[PBE+D3(BJ)] Cl4 Hf1 [P2/c, no. 13], uniaxial strain ε = -2% along [001] (remark: doubtful): conduction-band effective mass = 2.55 m_e